First-principles data

According to r2SCAN-D4/SMD//B3LYP-D4, the aqueous reaction HF + H16GeOSi9 (SMILES [OH][Ge]12[SiH2][SiH]3[SiH2][SiH]([SiH2][SiH]([SiH2]3)[SiH2]1)[SiH2]2) → H17FGeOSi9 (SMILES [OH][Ge]1([F])[SiH2][SiH]2[SiH2][SiH]([SiH3])[SiH2][SiH]([SiH2]2)[SiH2]1) (undissociated molecules at 1 mol/L in pure water, no explicit solvent) (remark: checked against only a few measurements; the continuum hydrates HF too weakly) has a Gibbs energy of reaction at 25 °C of -16.4 kJ/mol.
At the ωB97M-V/SMD//B3LYP-D4 level, the aqueous reaction H2O2 + AlCl2(NH2)(H2O) → AlCl2(ONH2)(H2O) + H2O (undissociated molecules at 1 mol/L in pure water, no explicit solvent) (remark: checked against only a few measurements) shows a Gibbs energy of reaction at 25 °C of -92.9 kJ/mol and an electronic energy of reaction of -110.8 kJ/mol.
According to r2SCAN-D4/SMD//B3LYP-D4, the aqueous reaction HF + H4F2N2Si2 (SMILES F[Si]1(F)N[SiH2]N1) → SiF3(NHSiH2NH2) (undissociated molecules at 1 mol/L in pure water, no explicit solvent) (remark: checked against only a few measurements; the continuum hydrates HF too weakly) has a Gibbs energy of reaction at 25 °C of -130.4 kJ/mol.
At the ωB97M-V/C-PCM//B3LYP-D4 level, the step [Si(O)(OSiH3)3]⁻ + HF → [Si(O)F(OSiH3)2]⁻ + SiH3(OH) in aqueous medium (un-ionized molecules at 1 M in pure water, without explicit solvation) (remark: checked against only a few measurements; continuum solvation is poor at so high a charge) shows a Gibbs energy of reaction at 25 °C of -35.6 kJ/mol.
According to ωB97M-V/SMD//B3LYP-D4, the aqueous reaction H2O2 + Ge(GeH3)(OGeH3)3 → H2O + Ge(OGeH3)4 (undissociated molecules at 1 mol/L in pure water, no explicit solvent) (remark: checked against only a few measurements) has a Gibbs energy of reaction at 25 °C of -367.7 kJ/mol and an electronic energy of reaction of -380.4 kJ/mol.
According to r2SCAN-D4/SMD//B3LYP-D4, the aqueous reaction NH2OH + SiH2(OH)(PH2) → SiH2(OH)(ONH2) + PH3 (undissociated molecules at 1 mol/L in pure water, no explicit solvent) (remark: checked against only a few measurements) has a Gibbs energy of reaction at 25 °C of -72.3 kJ/mol.
According to PBE0-D3(BJ)/SMD//B3LYP-D4, the formation of Si(OH)4 and GeH(GeH3)3 from H2O and Si(OH)3(Ge(GeH3)3) in an aqueous medium (un-ionized molecules at 1 M in pure water, without explicit solvation) (remark: checked against only a few measurements) has a Gibbs energy of reaction at 25 °C of -84.3 kJ/mol.
According to PBE0-D3(BJ)/SMD//B3LYP-D4, the aqueous reaction C2H8O2Si2 (SMILES C[Si]1(C)O[SiH2]O1) + H3PO4 → Si(CH3)2(OSiH2OH)(OP(O)(OH)2) (un-ionized molecules at 1 M in pure water, without explicit solvation) (remark: checked against only a few measurements) has a Gibbs energy of reaction at 25 °C of -88.7 kJ/mol.
According to LC-ωPBE-D3(BJ)/SMD//B3LYP-D4, the aqueous-phase reaction between HF and Si(SiH3)3(NHSiH3) forming SiF(SiH3)3 and SiH3(NH2) (un-ionized molecules at 1 M in pure water, without explicit solvation) (remark: checked against only a few measurements; the continuum hydrates HF too weakly) has a Gibbs energy of reaction at 25 °C of -49.5 kJ/mol.
According to r2SCAN-D4/SMD//B3LYP-D4, the aqueous reaction HCl + Al(OH)2(NHAlCl2(H2O))(H2O) → Al(OH)2(NH2)(H2O) + AlCl3(H2O) (undissociated molecules at 1 mol/L in pure water, no explicit solvent) (remark: checked against only a few measurements) has a Gibbs energy of reaction at 25 °C of -50.9 kJ/mol.
According to r2SCAN-D4/SMD//B3LYP-D4, the aqueous reaction HOOCCOOH + Ge(OH)3(OGe(OH)3) → Ge(OH)3(OC(O)(C(O)(OH))) + Ge(OH)4 (un-ionized molecules at 1 M in pure water, without explicit solvation) (remark: checked against only a few measurements) has a Gibbs energy of reaction at 25 °C of 2.7 kJ/mol.
According to LC-ωPBE-D3(BJ)/SMD//B3LYP-D4, the aqueous-phase reaction between HF and Ge(OH)(GeH3)2(OGeH3) forming GeH3(OH) and GeF(OH)(GeH3)2 (un-ionized molecules at 1 M in pure water, without explicit solvation) (remark: checked against only a few measurements; the continuum hydrates HF too weakly) has a Gibbs energy of reaction at 25 °C of -34.8 kJ/mol.